Calculated properties

GGA-PBEsol gives a neutral Hg-on-S antisite defect (Hg_S) (site 1 of 4) in Cd6HgS4Se3 (R3m) (42-site supercell, all Δμ = 0 relative to the elemental phases) (remark: doubtful) a defect formation enthalpy ΔHf of 3.19 eV.